Calculated properties

With DFT (PBEsol), we obtain for La₂YNi (Pnma) a shear modulus (Hill average) of 16.16 GPa, a Young's modulus (Hill average) of 42.93 GPa, a Poisson's ratio (Hill average) of 0.328, a longitudinal speed of sound in a polycrystal of 3.126 km/s, a transverse speed of sound in a polycrystal of 1.581 km/s and an elastic Debye temperature of 175.2 K.